PBEsol run on Pt12Pd2Au (C2/m, No. 12) (remark: doubtful) finished: DOS near EF (about ±0.4 eV) = 1.474 states/eV per atom
PBE run on AgAu7 (Fm-3m, No. 225), point defect V_Au^0 (next to 12 Au), 32-atom simulation cell (remark: doubtful) finished: DOS near EF (about ±0.4 eV) = 0.285 states/eV per atom
RPBE run on LiHf2Rh4In (R-3m) finished: DOS near EF (about ±0.4 eV) = 0.296 states/eV per atom
rev-vdW-DF2 run on HfSSe (P-6m2, No. 187) finished: DOS near EF (about ±0.4 eV) = 0.236 states/eV per atom
GFN1-xTB (tight binding) run on MoSi3C4 (P3m1) finished: DOS near EF (about ±0.4 eV) = 0.381 states/eV per atom
PBE run on lanthanum hexaboride (Pm-3m, No. 221), point defect Zr_La, substituted fraction x = 1/4 finished: DOS near EF (about ±0.4 eV) = 0.136 states/eV per atom
PBE run on MoSiC2 (P3m1, No. 156) finished: DOS near EF (about ±0.4 eV) = 0.416 states/eV per atom
optB88-vdW run on MnP-type PtGe (Pnma), (010) surface, 7.5 Å film finished: DOS near EF (about ±0.4 eV) = 0.493 states/eV per atom